First-principles data

Crystal; Space group; Functional; Result
BaGaSn; P3m1; r2SCAN; volume 32.0 Å³/atom
Li2UO3; Cmmm; r2SCAN+U; "mean Bader basin volume (Li) 3.4 Å³; mean Bader basin volume (U) 17.6 Å³; mean Bader basin volume (O) 17.5 Å³"